According to r2SCAN+rVV10, a film of CoSn (10-10) on Ca$_{3}$Ti$_{2}$O$_{7}$ (100) has a shortest distance across of 1.98 Å and an interface dipole of 2.13 eV.
According to r2SCAN+rVV10, a film of ZrIr$_{3}$ (100) on HgCdTe$_{2}$ (001) [zincblende (100)] has a shortest distance across of 2.60 Å and an interface dipole of 0.80 eV.
At the r2SCAN+rVV10 level, a film of PaAs (100) on InSe (0001) (P6$_{3}$/mmc) shows a shortest distance across of 2.93 Å and an interface dipole of -1.32 eV.
At the r2SCAN+rVV10 level, Fm-3m ScAs(100) on Fm-3m NaCl(100) shows a shortest distance across of 2.84 Å and an interface dipole of 1.66 eV.
According to r2SCAN+rVV10, Pm-3n W(110) on P3121 Te(10-10) has a shortest distance across of 2.66 Å and an interface dipole of 0.19 eV.
At the r2SCAN+rVV10 level, a film of Ti (0001) on monoclinic Al$_{2}$O$_{3}$ (100) shows a shortest distance across of 2.08 Å and an interface dipole of 1.92 eV.
At the r2SCAN+rVV10 level, a film of TiRu (100) on YScO$_{3}$ (100) shows a shortest distance across of 1.90 Å and an interface dipole of 1.56 eV.
According to r2SCAN+rVV10, P63/mmc PtSb(10-10) on P63/mmc WSe2(0001) has a shortest distance across of 3.43 Å and an interface dipole of 0.13 eV.
According to r2SCAN+rVV10, a film of PtSi (100) on Al$_{4}$CO$_{4}$ (010) has a shortest distance across of 1.83 Å and an interface dipole of 0.25 eV.
According to r2SCAN+rVV10, P63/mmc Cr2AlC(0001) on R-3m SrZrN2(10-14) has a shortest distance across of 1.98 Å and an interface dipole of 2.60 eV.
At the r2SCAN+rVV10 level, a film of FeNi (101) on Cs$_{2}$O (0001) shows a shortest distance across of 3.60 Å and an interface dipole of 3.45 eV.
According to r2SCAN+rVV10, a film of RuO$_{2}$ (101) on Bi$_{2}$MoO$_{6}$ (110) has a shortest distance across of 2.04 Å and an interface dipole of 0.59 eV.
At the r2SCAN+rVV10 level, a film of WC (11-20) on MoSe$_{2}$ (0001) shows a shortest distance across of 2.62 Å and an interface dipole of 0.33 eV.
According to r2SCAN+rVV10, P4/mmm TiAlN2(001) [rock salt (100)] on F-43m ZnS(110) has a shortest distance across of 2.60 Å and an interface dipole of -2.42 eV.
According to r2SCAN+rVV10, a film of RhTe (10-10) on PdS$_{2}$ (001) has a shortest distance across of 3.19 Å and an interface dipole of -0.02 eV.
According to r2SCAN+rVV10, a film of ZrGe$_{2}$ (010) on NbBO$_{4}$ (110) has a shortest distance across of 1.97 Å and an interface dipole of -1.99 eV.